Within PBE+D3(BJ), W3MoS8 [Pmm2] is found to have a lattice constant a of 3.153 Å, a lattice constant b of 12.11 Å and a lattice constant c of 5.460 Å.

Within LDA, the (0001) surface plane of hcp elemental magnesium [No. 194] (10.3 Å thick film) (remark: doubtful: the k-mesh, or the interpolation on it, may be too coarse) is found to have a density of states within about 0.2 eV of the Fermi level of 0.454 states/eV per atom.

Within rev-vdW-DF2, a 2D slab of TaV2AsS6 [No. 8] (1L) (remark: doubtful: it includes the strain energy of another functional's geometry) is found to have a formation energy of -0.78 eV per atom.

In the lab, TiO2 (anatase, I41/amd) shows an electron affinity of 4.1 eV (conduction band minimum relative to vacuum). The (110) surface of anatase TiO2 [I41/amd] (5.3 Å film) was studied in PBE, where its electron affinity equals 4.35 eV.

The (100) surface plane of ordered In0.4Al0.6P [No. 44] (8.0 Å thick film) was studied in PET-OMat-S (machine-learned potential), where its surface energy equals 0.74 J/m².

W4S3O5 [No. 8] was studied in PBE+D3(BJ), where its hole mass (harmonic mean over directions) equals 0.590 m_e.

The point defect In_i^{0} in ordered In0.6Ga0.4P0.2As0.8 [No. 8] (30-atom simulation cell, with respect to the elemental phases) was studied in PBEsol, where its formation energy equals 2.61 eV.

A sheet of W2HfMoS4Se4 [Pm] (1 layer) was studied in PBE+D3(BJ), where its mean distance to the nearest neighbour equals 2.469 Å, its height between the outermost atoms equals 3.456 Å, its lattice constant a equals 3.295 Å and its lattice constant b equals 11.49 Å.

Sn2PbBaO6 [No. 25] was studied in MACE-MPA-0 (machine-learned potential), where its formation energy equals -1.93 eV per atom.

Within PBEsol, CoPtNi [P3m1] is found to have a lattice constant a of 2.618 Å, a lattice constant c of 6.210 Å, a density of 14.09 g/cm³, a mean distance to the nearest neighbour of 2.481 Å and a shortest distance between two atoms of 2.413 Å.

A 2D slab of ordered In0.5Ga0.5S0.5Se0.5 [No. 160] (layer count 2) was studied in r²SCAN+D4 (remark: doubtful), where its ionization energy equals 5.56 eV.

Within LDA, Al10GaInN6P6 [No. 1] is found to have a formation energy of -0.77 eV per atom.

MoNbS2Se2 [No. 6] was studied in LDA (remark: doubtful: it includes the strain energy of another functional's geometry), where its formation energy equals -1.00 eV per atom.

The (001) surface of PtSn4 [Ccce] (6.4 Å film) was studied in PET-OMat-S (machine-learned potential), where its surface energy equals 0.54 J/m².

Within PBEsol, ErCu2Y [No. 225] is found to have a lattice constant a of 6.825 Å.

Within LDA, Ga4In2As5P [No. 8] is found to have a volume of 23.8 Å³ per atom.

Within PBE, Li2TaNbO6 [R-3] is found to have an electron effective mass of 0.64 electron masses.

A 2D slab of Sn5GeS3Se3 was studied in rev-vdW-DF2 (remark: doubtful), where its ionization energy equals 4.58 eV.

Ti3ZrHf2N6 [No. 10] was studied in rSCAN, where its density of states within about 0.4 eV of the Fermi level equals 0.422 states/eV per atom.

The (11-20) surface plane of ordered CdS0.75Te0.25 [No. 166] (5.8 Å thick film) was studied in PBEsol, where its work function equals 4.95 eV.

Cr2Ti3N5 [No. 12] was studied in PBEsol, where its magnetic moment equals 0.38 μB per atom.

Within PBEsol, the point defect O_i^{0} in MoHfAs2 [No. 44] (36-atom supercell) is found to have a largest shift of a host atom of 0.152 Å.

The point defect Te_Se^{0} (3-fold site) in InSbSeTe2 [No. 8] (30-atom simulation cell, with respect to the elemental phases) was studied in PBE+D3(BJ), where its formation energy equals 0.17 eV.

Within HSE06, VSeO4 [No. 14] is found to have a theoretical gap between filled and empty levels of 3.131 eV and a largest spin moment on one atom of 1.035 μB.

Within PBEsol, the (010) surface plane of ordered CoAs0.5Sb0.5 [No. 8] (11.0 Å thick film) is found to have a surface energy of 1.37 J/m².

The (11-20) surface plane of ordered In0.5Ga0.5As0.5Sb0.5 [No. 156] (6.4 Å thick film) was studied in PET-OMat-S (machine-learned potential), where its surface energy equals 0.29 J/m².

Within PBE, La substituting for Ce in CeAuSn [P63mc] (25% La) (remark: doubtful) is found to have a lattice constant c of 7.722 Å.

Within HSE06, a 2D slab of BiSbTe3 [No. 160] (1L) is found to have a theoretical band gap of 1.22 eV.

The (100) surface of CuGaS2 [Pmn21] (5.7 Å film) was studied in PBE, where its surface energy equals 0.31 J/m².

The point defect C_i^{0} in ordered Sn0.2Si0.8C [No. 156] (30-atom simulation cell, with respect to the elemental phases) was studied in PET-OMat-S+D3(BJ) (machine-learned potential), where its formation energy equals 4.61 eV.

The point defect Se_S (site 1 of 2) in 4H-stannic sulfide (1 of 16 replaced) was studied in PBE+D3(BJ), where its lattice constant a equals 3.676 Å, its lattice constant c equals 11.69 Å, its mean distance from the doped site to its 3 nearest neighbours equals 2.689 Å and its change in volume per atom equals 1.008 %.

NiLa2S4 [No. 139] was studied in PW91 (remark: doubtful: it includes the strain energy of another functional's geometry), where its formation energy equals -1.55 eV per atom.